## Al$_{3}$Ir$_{4}$Mn in Pmmm
r2SCAN results
modulus of the Mn atomic spin moment with SO coupling: 3.77 μ_B

## CaO$_{3}$U in Pmma
r²SCAN+U results
modulus of the U atomic spin moment with SO coupling: 1.42 μ_B

## LaS$_{6}$Yb$_{3}$ in P2$_{1}$/m
r²SCAN+rVV10 results
modulus of the Yb atomic spin moment with SO coupling: 0.65 μ_B

## MnRh$_{2}$Se$_{2}$Te$_{2}$ in C2/m
r2SCAN results
modulus of the Mn atomic spin moment with SO coupling: 4.22 μ_B

## AsHPuRh in P4/nmm
r2SCAN results
modulus of the Pu atomic spin moment with SO coupling: 4.20 μ_B

## Cu$_{2}$MnPt$_{5}$ in I4/mmm
r2SCAN results
modulus of the Mn atomic spin moment with SO coupling: 4.06 μ_B
total spin magnetic moment with spin-orbit coupling: 5.24 μB per formula unit

## CoCu$_{2}$GdO$_{7}$Ra$_{2}$ in Pmmm
r²SCAN+U results
modulus of the Gd atomic spin moment with SO coupling: 6.86 μ_B
modulus of the Cu atomic spin moment with SO coupling: 0.58 μ_B
modulus of the Co atomic spin moment with SO coupling: 1.69 μ_B

## At$_{3}$CsV in P6$_{3}$/mmc
r²SCAN+rVV10 results
modulus of the V atomic spin moment with SO coupling: 2.69 μ_B

## Br$_{8}$Co$_{2}$Ir in P$\bar{1}$
r²SCAN+U+rVV10 results
modulus of the Co atomic spin moment with SO coupling: 2.63 μ_B
total spin magnetic moment with spin-orbit coupling: 0.86 μB per formula unit

## PuCm$_{2}$O$_{6}$ in P$\bar{3}$m1
r²SCAN+U results
modulus of the Pu atomic spin moment with SO coupling: 2.85 μ_B
magnitude of the Cm spin magnetic moment with spin-orbit coupling: 5.90 μ_B
modulus of the O atomic spin moment with SO coupling: 0.09 μ_B
total spin magnetic moment with spin-orbit coupling: 15.54 μB per formula unit

## K$_{2}$Sc$_{2}$Se$_{6}$U in C2/m
r²SCAN+rVV10 results
modulus of the U atomic spin moment with SO coupling: 1.84 μ_B

## Co$_{3}$Ni$_{4}$Pt$_{2}$ in C2/m
r2SCAN results
modulus of the Co atomic spin moment with SO coupling: 2.04 μ_B
modulus of the Ni atomic spin moment with SO coupling: 0.84 μ_B
modulus of the Pt atomic spin moment with SO coupling: 0.37 μ_B
total spin magnetic moment with spin-orbit coupling: 9.53 μB per formula unit

## Yb3Pd4Ge4 in Immm
r2SCAN results
modulus of the Yb atomic spin moment with SO coupling: 0.14 μ_B
total spin magnetic moment with spin-orbit coupling: 0.27 μB per formula unit

## CeKTe$_{3}$Zn in Cmcm
r²SCAN+rVV10 results
modulus of the Ce atomic spin moment with SO coupling: 1.04 μ_B

## As$_{2}$NpO$_{8}$Rb in R$\bar{3}$
r²SCAN+U results
modulus of the Np atomic spin moment with SO coupling: 1.75 μ_B
total spin magnetic moment with spin-orbit coupling: 1.90 μB per formula unit

## K$_{2}$MoO$_{6}$U in I4/mmm
r²SCAN+U results
modulus of the Mo atomic spin moment with SO coupling: 1.03 μ_B